Q: What does ωB97M-V/SMD//B3LYP-D4 give for the third transition state in the aqueous cleavage of the Si-Si bond of SiF2-Si on an edge of a ten-atom cage cut from silicon and capped with H, as on a (100) face (a cluster model of silicon) by NH2O⁻ (3 further explicit waters, etchant at 1 mol/L, associative path; at this point: H transfer)?
A: The Wiberg bond index of the Si–Si bond to the leaving group is 0.75, the partial charge on the central Si from IAO population analysis is 1.32 e and the charge of the departing Si atom in the intrinsic atomic orbital basis is -0.12 e.